First-principles data

TASK predicts that an As DB (neighbors: 2 Ga, 1 In) with F added, close to the interface between Al2O3 and In0.5Ga0.5As(110) (0.6 Å into the In0.5Ga0.5As from interface 1, the upper (110) face of In0.5Ga0.5As against Al2O3) (remark: one site in one model; shallow levels aren't counted; a lower structure may be missing; the passivant doesn't stay bonded at the defect; the defect moves or rebonds away from this site) has a stable charge across the gap of In0.5Ga0.5As of -2 e.